Computed values

| formula | symmetry | case | functional | remark | result |
|---|---|---|---|---|---|
| tetragonal intermetallic Ca2Rh | I4/mcm | - | DFT (PBEsol) | - | mean density of states in a window of roughly ±0.4 eV centred on EF 0.583 states/eV per atom |
| monoclinic TaSn4S5Se5 | Cm | - | rVV10 | - | mean density of states in a window of roughly ±0.4 eV centred on EF 0.175 states/eV per atom |
| orthorhombic Zr3CoRh2Cu3Si6 | F222 | - | BEEF-vdW | - | mean density of states in a window of roughly ±0.4 eV centred on EF 0.552 states/eV per atom |
| D03 Fe3Ge | - | Co substitutional on Ge, substitution level 1/8 | DFT (PBEsol) | - | mean density of states in a window of roughly ±0.4 eV centred on EF 0.881 states/eV per atom; spin polarisation of the electronic states near the Fermi level -8.89 %; cell spin magnetic moment 45.78 Bohr magnetons; maximum spin magnetic moment on a single atom 2.517 Bohr magnetons |
| tetragonal hafnium telluride (Hf5Te4) | I4/m | La substitutional on Hf (12-fold site), substitution level 1/15 | HSE06 hybrid DFT | - | mean density of states in a window of roughly ±0.4 eV centred on EF 0.465 states/eV per atom |
| tetragonal intermetallic InGaSn2 | P4/mmm | Zn substitutional on Ga, substitution level 1/8 | DFT-LDA | doubtful: the cells may differ in a second way, such as a distortion that only some of them made, so their differences needn't come from the stated change | mean density of states in a window of roughly ±0.4 eV centred on EF 0.454 states/eV per atom |
| monoclinic intermetallic Ta7VCr2Rh2 | Cm | - | r2SCAN meta-GGA | - | mean density of states in a window of roughly ±0.4 eV centred on EF 0.643 states/eV per atom; alloy formation enthalpy from the Cmmm parent compounds V4CrRh and Ta4CrRh 24.29 meV per atom |
| TiNbGaC | P-6m2 | - | DFT (PBEsol) | - | mean density of states in a window of roughly ±0.4 eV centred on EF 0.328 states/eV per atom |
| Zr4NiGa | I422 | - | DFT (PBEsol) | - | mean density of states in a window of roughly ±0.4 eV centred on EF 1.116 states/eV per atom |
| tetragonal intermetallic La9AlSn2 | P4/mmm | neutral La vacancy (site 2 of 4), simulation box of 24 atoms | MS-PBEl | - | mean density of states in a window of roughly ±0.4 eV centred on EF 1.168 states/eV per atom |
| Mg4RhNi | I422 | neutral Ni-on-Mg antisite, 24-atom cell | DFT-LDA | - | mean density of states in a window of roughly ±0.4 eV centred on EF 0.565 states/eV per atom |
| tetragonal intermetallic Mg2YPd5 | I4/mmm | neutral N interstitial defect, simulation box of 32 atoms | r2SCAN-L | - | mean density of states in a window of roughly ±0.4 eV centred on EF 0.308 states/eV per atom |
| orthorhombic intermetallic Mg3Al13 | Amm2 | Cd substitutional on Mg (next to 10 Al and 2 Mg), substitution level 1/6 | mBEEF | - | mean density of states in a window of roughly ±0.4 eV centred on EF 0.336 states/eV per atom |
| monoclinic zirconium ruthenium silicide (ZrRuSi) | P2_1/m | - | BEEF-vdW | - | mean density of states in a window of roughly ±0.4 eV centred on EF 0.521 states/eV per atom |
| C15 TiCo2 | Fd-3m | Zn substituting for Ti, 1 in 8 | DFT (PBEsol) | - | mean density of states in a window of roughly ±0.4 eV centred on EF 1.389 states/eV per atom |
| Ba4Sc2TaSnO12 | I4/mmm | - | r2SCAN+D3(BJ)-ATM | - | mean density of states in a window of roughly ±0.4 eV centred on EF 0.518 states/eV per atom; alloy formation enthalpy from the P4/mmm parent compounds Ba2ScSnO6 and Ba2ScTaO6 -18.20 meV per atom |
| tetragonal intermetallic Zr2AgAl2 | P4/mbm | neutral Zr vacancy, simulation box of 40 atoms | DFT (PBEsol) | - | mean density of states in a window of roughly ±0.4 eV centred on EF 0.562 states/eV per atom |
| MgY2AlN | P4/mmm | neutral Y-on-Al antisite, 30-atom cell | r2SCAN meta-GGA | - | mean density of states in a window of roughly ±0.4 eV centred on EF 0.482 states/eV per atom |
| cubic intermetallic TaMoNiAl | F-43m | Re substitutional on Mo, Re doping level: 25% | DFT (PBEsol) | doubtful: the average over energy may be far from the value at the Fermi level itself, and can even change the other way | mean density of states in a window of roughly ±0.4 eV centred on EF 0.603 states/eV per atom |
| Pt2Au2Cu3 | P-1 | neutral Pt-on-Au antisite, 28-atom cell | SOGGA | - | mean density of states in a window of roughly ±0.4 eV centred on EF 0.510 states/eV per atom |
| AuNi5Se8 | F-43m | - | AM05 | - | mean density of states in a window of roughly ±0.4 eV centred on EF 0.641 states/eV per atom |
| trigonal tantalum niobium nitride (TaNb2N3) | P-3m1 | - | HSE06 hybrid DFT | - | mean density of states in a window of roughly ±0.4 eV centred on EF 0.141 states/eV per atom |
| tetragonal intermetallic BaMg8Al4 | I4/mmm | neutral Al on the Mg site (10-fold site), simulation box of 52 atoms | DFT (PBEsol) | - | mean density of states in a window of roughly ±0.4 eV centred on EF 0.405 states/eV per atom |
| trigonal GeSi3C3Sn | P3m1 | neutral H interstitial defect, simulation box of 48 atoms | r2SCAN meta-GGA | doubtful: the cells may differ in a second way, such as a distortion that only some of them made, so their differences needn't come from the stated change | mean density of states in a window of roughly ±0.4 eV centred on EF 0.107 states/eV per atom |